Computed values

r2SCAN+rVV10 predicts that a (0001)-oriented surface of SiAsSe3 [R-3] has a surface energy of 0.12 J/m².